B2GP-PLYP-D3(BJ)//ωB97X-D3(BJ) gives the gas-phase dissociative electron attachment e⁻ + AlF3(OMe2) → AlF3⁻ + Me2O (remark: not checked against measurements) a thermochemical reaction threshold ΔE(0 K) of 0.62 eV.
r2SCAN-D4//ωB97X-D3(BJ) gives the gas-phase electron-impact dissociative ionization e + HfCl(NH3) → HfCl⁺ + NH3 + 2e (remark: not checked against measurements) a thermochemical reaction threshold ΔE(0 K) of 8.02 eV.
PBE0-D3(BJ)//ωB97X-D3(BJ) predicts that the gas-phase dissociative ionization e⁻ + InH3(SMe2) → InH2(SMe2)⁺ + H + 2 e⁻ (remark: not checked against measurements) has a thermochemical reaction threshold ΔE(0 K) of 8.55 eV.
ωB97M-V//ωB97X-D3(BJ) predicts that the gas-phase dissociative ionization e⁻ + RuF(CO) → Ru(CO) + F⁺ + 2 e⁻ (remark: not checked against measurements) has a thermochemical reaction threshold ΔE(0 K) of 21.75 eV.
PBE0-D3(BJ)//ωB97X-D3(BJ) gives the gas-phase ion-pair formation e⁻ + SnH2Ph → SnH2⁺ (as loosely held pieces) + Ph⁻ + e⁻ (remark: not checked against measurements) a thermochemical reaction threshold ΔE(0 K) of 9.01 eV.
ωB97M-V//ωB97X-D3(BJ) gives the gas-phase dissociative ionization e⁻ + Ru(allyl)Br(CO)3 → RuBr(CO)3⁺ + allyl + 2 e⁻ (remark: not checked against measurements) a thermochemical reaction threshold ΔE(0 K) of 10.56 eV.
ωB97M-V//ωB97X-D3(BJ) gives the gas-phase dissociative electron attachment e⁻ + MoF3Cl3 → MoF2Cl3⁻ + F (remark: not checked against measurements; unsure, as CCSD(T) disagrees) a thermochemical reaction threshold ΔE(0 K) of -1.36 eV.
r2SCAN-D4//ωB97X-D3(BJ) gives the gas-phase dissociative ionization e⁻ + GaMe(PH3) → Ga(PH3)⁺ + CH3 + 2 e⁻ (remark: not checked against measurements) a thermochemical reaction threshold ΔE(0 K) of 7.84 eV.
ωB97M-V//ωB97X-D3(BJ) gives the gas-phase dissociative electron attachment e⁻ + CF3C≡CF → CF3CC + F⁻ (parent molecule: tetrafluoropropyne) (remark: not checked against measurements) a thermochemical reaction threshold ΔE(0 K) of 2.49 eV.
B2GP-PLYP-D3(BJ)//ωB97X-D3(BJ) predicts that the gas-phase electron-impact dissociative ionization e + CoF(CO)2 → CoF(CO)⁺ + CO + 2e (remark: not checked against measurements; spin-contaminated) has a thermochemical reaction threshold ΔE(0 K) of 9.81 eV.
r2SCAN-D4//ωB97X-D3(BJ) predicts that the gas-phase EI fragmentation BH2 + e⁻ → [BH]⁺ + H + 2e⁻ (remark: not checked against measurements) has a thermochemical reaction threshold ΔE(0 K) of 13.28 eV.
r2SCAN-D4//ωB97X-D3(BJ) gives the gas-phase dissociative ionization e⁻ + SiF3(OAc) → SiF3 + OAc⁺ (rearranged) + 2 e⁻ (remark: not checked against measurements) a thermochemical reaction threshold ΔE(0 K) of 12.92 eV.
ωB97M-V//ωB97X-D3(BJ) predicts that the gas-phase ion-pair formation e⁻ + InMe2(PH3) → InMe2⁻ + PH3⁺ + e⁻ (remark: not checked against measurements) has a thermochemical reaction threshold ΔE(0 K) of 8.82 eV.
B2GP-PLYP-D3(BJ)//ωB97X-D3(BJ) predicts that the gas-phase dissociative ionization e⁻ + Me2C=CH2 → CH3C(CH2)2⁺ + H + 2 e⁻ (parent molecule: isobutene) (remark: this method's mean absolute error is over its lab check's limit) has a thermochemical reaction threshold ΔE(0 K) of 11.46 eV.
PBE0-D3(BJ)//ωB97X-D3(BJ) predicts that the gas-phase dissociative ionization e⁻ + Ti(OMe) → Ti + OCH3⁺ (rearranged) + 2 e⁻ (remark: not checked against measurements; a ground state's spin is unsure) has a thermochemical reaction threshold ΔE(0 K) of 11.49 eV.
B2GP-PLYP-D3(BJ)//ωB97X-D3(BJ) gives the gas-phase dissociative electron attachment e⁻ + HfEtCl → HfCl⁻ + C2H5 (remark: not checked against measurements; the spin-orbit correction may lower a closed shell slightly too much) a thermochemical reaction threshold ΔE(0 K) of 2.59 eV.
ωB97M-V//ωB97X-D3(BJ) predicts that the gas-phase dissociative ionization e⁻ + AlH3(NH3) → AlH3 + NH3⁺ + 2 e⁻ (remark: not checked against measurements) has a thermochemical reaction threshold ΔE(0 K) of 11.23 eV.
r2SCAN-D4//ωB97X-D3(BJ) predicts that the gas-phase dissociative ionization e⁻ + HfHCl2 → HfCl2⁺ + H + 2 e⁻ (remark: not checked against measurements) has a thermochemical reaction threshold ΔE(0 K) of 10.50 eV.
ωB97M-V//ωB97X-D3(BJ) gives the gas-phase dissociative ionization e⁻ + PH2(OEt) → PH2 + OEt⁺ (rearranged) + 2 e⁻ (remark: not checked against measurements) a thermochemical reaction threshold ΔE(0 K) of 9.65 eV.
r2SCAN-D4//ωB97X-D3(BJ) predicts that dissociative ionization of gaseous YOF into YF + O⁺ + 2 e⁻ by electron impact (remark: not checked against measurements) has a thermochemical reaction threshold ΔE(0 K) of 20.40 eV.
r2SCAN-D4//ωB97X-D3(BJ) predicts that the gas-phase dissociative ionization e⁻ + RuCpCl(CO)2 → RuCp(CO)2⁺ + Cl + 2 e⁻ (remark: not checked against measurements) has a thermochemical reaction threshold ΔE(0 K) of 10.37 eV.
B2GP-PLYP-D3(BJ)//ωB97X-D3(BJ) predicts that the gas-phase dissociative ionization e⁻ + GaMe(dmae) → GaMe + dmae⁺ (rearranged) + 2 e⁻ (dmae: 2-dimethylaminoethoxo) (remark: not checked against measurements) has a thermochemical reaction threshold ΔE(0 K) of 7.76 eV.
PBE0-D3(BJ)//ωB97X-D3(BJ) predicts that the gas-phase dissociative electron attachment e⁻ + GaMeF2 → GaF2⁻ + CH3 (remark: not checked against measurements) has a thermochemical reaction threshold ΔE(0 K) of 0.44 eV.
PBE0-D3(BJ)//ωB97X-D3(BJ) gives the gas-phase dissociative ionization e⁻ + ZnEt(iPr) → Zn(iPr)⁺ + C2H5 + 2 e⁻ (remark: not checked against measurements) a thermochemical reaction threshold ΔE(0 K) of 9.33 eV.